Computed values

- Hf5Zn4In (P4/mmm): r2SCAN meta-GGA nearest neighbours (Hf–Zn) 2.83 Å, nearest neighbours (Hf–In) 3.08 Å
- monoclinic TiCrYO6 (Cc, No. 9): r2SCAN+U nearest neighbours (Cr–O) 1.70 Å, nearest neighbours (Ti–O) 1.85 Å, nearest neighbours (Y–O) 2.21 Å